Calculated properties

Calculations on an Y-for-Hf substitution neighboring a Zr-for-Hf substitution in monoclinic hafnium(IV) oxide (charge 0, spin 1/2, about C1 symmetry, nucleus: Zr with 7 O at 1.99 to 2.26 Å, part of the defect, 3.72 Å from the atom with the most spin) with r²SCAN on HSE06 geometries (remark: the isotropic part is numerically unsure by about 3 MHz; the isotropic part lacks core polarization; in a test radical the isotropic part was over 25% off the all-electron value) yield an isotropic ⁹¹Zr HFCC of 0.74 MHz.

Calculations on the reaction of PtF6 with HI to form PtF5I and HF in the gas phase with ωB97M-V//ωB97X-D3(BJ) (remark: this method missed its lab check on activation energies; one step's saddle wasn't found in DFT; strong spin-orbit coupling is left out) yield a relative enthalpy of the triplet transition state for step 2 of 2 at 298 K (separated reactants = 0) of -200.9 kJ mol⁻¹.